{"compound": "(10-10) Ga2Cu3Pd4 surface", "space_group": "P-3m1", "system": "14.5 Å film", "method": "LDA", "electron work function [eV]": 4.77}
{"compound": "Al4Mn5Ta", "space_group": "P4/mmm", "method": "HSE06", "DOS near E_F (about ±0.2 eV) [states/eV per atom]": 0.324, "DOS spin polarization near E_F [%]": -4.56, "maximum atom-resolved spin moment [μ_B]": 3.535}
{"compound": "(11-20) Be2LiNaAs2 surface", "space_group": "P-3m1", "system": "7.6 Å film", "method": "HSE06", "IP [eV]": 4.88}
{"compound": "Ge5Te6", "space_group": "C2/m", "system": "(110) surface, 17.5 Å film", "method": "r²SCAN", "remark": "doubtful: the cells may differ in a second way, such as a distortion that only some of them made, so their differences needn't come from the stated change", "DOS near E_F (about ±0.2 eV) [states/eV per atom]": 0.347}
{"compound": "AuIn6Bi2", "space_group": "P2/m", "system": "(100) surface, 13.4 Å film", "method": "r²SCAN", "γ_surf [J m-2]": 0.42}
{"compound": "Ge2Te2S", "space_group": "Cmc21", "system": "(100) surface, 7.7 Å film", "method": "BEEF-vdW", "DOS near E_F (about ±0.2 eV) [states/eV per atom]": 0.415}
{"compound": "LaYCo2", "space_group": "Amm2", "system": "(010) surface, 6.0 Å film", "method": "WC", "calculated bandgap [eV]": 0.00}
{"compound": "CuCs3F6", "space_group": "P-1", "method": "HSE06", "calculated widest gap in the density of states around E_F [eV]": 4.082, "calculated E_LUMO − E_HOMO [eV]": 3.849, "maximum atom-resolved spin moment [μ_B]": 1.288}
{"compound": "AlZn2Pd3Zr3", "space_group": "Cm", "system": "Ga atom occupying a Zn lattice site, 1 in 12", "method": "PBEsol", "DOS near E_F (about ±0.4 eV) [states/eV per atom]": 0.661}
{"compound": "Ta2ZrSiC4", "space_group": "P3m1", "system": "Y atom occupying a Zr lattice site, 1 in 4", "method": "r²SCAN", "lattice parameter along the a axis [Å]": 3.369, "cell length c [Å]": 11.21, "average nearest-neighbor distance at the 4-coordinate dopant site [Å]": 2.308, "relative change in volume per atom [%]": 1.005}
{"compound": "(110) inverse Heusler CoMn2Ge surface", "space_group": "F-43m", "system": "8.0 Å film", "method": "r²SCAN", "remark": "doubtful: it includes the strain energy of another functional's geometry", "γ_surf [J m-2]": 1.00}
{"compound": "NiAs-type aluminium phosphide", "space_group": "P6_3/mmc", "system": "Cr atom occupying an Al lattice site, 1 in 18", "method": "HSE06", "DOS near E_F (about ±0.4 eV) [states/eV per atom]": 0.098, "DOS spin polarization near E_F [%]": 4.11, "cell spin magnetic moment [μ_B]": 2.94, "maximum atom-resolved spin moment [μ_B]": 3.037}
{"compound": "Hf3ZrC2N2", "space_group": "R3m", "system": "Si substituting for C (next to 3 Hf and 3 Zr), 1 in 8", "method": "r²SCAN", "DOS near E_F (about ±0.4 eV) [states/eV per atom]": 0.232}
{"compound": "orthorhombic PtSi", "space_group": "Pnma", "method": "r²SCAN", "DOS near E_F (about ±0.4 eV) [states/eV per atom]": 0.228, "modulus of rigidity (Hill average) [GPa]": 76.19, "Hill Young's modulus E_H [GPa]": 201.4, "ν_H": 0.322, "polycrystalline longitudinal sound velocity [km s⁻¹]": 4.856, "polycrystalline transverse sound velocity [km s⁻¹]": 2.490}
{"compound": "Al3Ga2O8", "space_group": "C2/m", "system": "N atom occupying an O lattice site (site 1 of 3), 1 in 16", "method": "HSE06", "remark": "doubtful: this method may have relaxed the cell to another structure than the given one", "energy of substitution [eV]": 5.26}
{"compound": "TaHfSe", "space_group": "P4/nmm", "system": "ultrathin sheet, 1 layer", "method": "rev-vdW-DF2", "electron work function [eV]": 4.21}
{"compound": "(100) In3AgAu6 surface", "space_group": "P2_1/m", "system": "8.2 Å film", "method": "r²SCAN+SOC", "remark": "doubtful: it includes the strain energy of another functional's geometry", "γ_surf [J m-2]": 0.68}
{"compound": "CuInGa4O8", "space_group": "F-43m", "system": "neutral Ga vacancy, 28-atom cell, from the pure elements", "method": "mBEEF", "remark": "doubtful: it includes the strain energy of another functional's geometry", "energy of formation [eV]": 4.51}
{"compound": "TiHg", "system": "(101) film, about 14 Å thick", "method": "HSE06", "DOS near E_F (about ±0.2 eV) [states/eV per atom]": 0.433, "DOS spin polarization near E_F [%]": 0.15, "maximum atom-resolved spin moment [μ_B]": 1.408}
{"compound": "Fe3Si", "space_group": "Fm-3m", "system": "Ti substituting for Si, 1 in 8", "method": "mBEEF", "remark": "doubtful", "DOS near E_F (about ±0.4 eV) [states/eV per atom]": 0.788, "DOS spin polarization near E_F [%]": -35.58, "cell spin magnetic moment [μ_B]": 48.13, "maximum atom-resolved spin moment [μ_B]": 2.592}
{"compound": "LiBeAs", "space_group": "P63mc", "system": "(11-20) surface, 5.8 Å film", "method": "rev-vdW-DF2", "IP [eV]": 4.66}
{"compound": "Pb6SSe2Te3", "space_group": "P3m1", "system": "neutral antisite Se on the Te sublattice (site 1 of 3), 36-atom cell", "method": "DD-r²SCANH", "remark": "doubtful: the cells may differ in a second way, such as a distortion that only some of them made, so their differences needn't come from the stated change", "calculated widest gap in the density of states around E_F [eV]": 1.013, "calculated E_LUMO − E_HOMO [eV]": 1.013}
{"compound": "BaAsF", "space_group": "Cmcm", "system": "(001) surface, 10.7 Å film", "method": "MS-PBEl", "remark": "doubtful", "electron work function [eV]": 2.63}
{"compound": "Nb2CN", "space_group": "P3m1", "system": "neutral Nb monovacancy (site 2 of 4), 32-atom cell", "method": "HISS", "DOS near E_F (about ±0.4 eV) [states/eV per atom]": 0.259}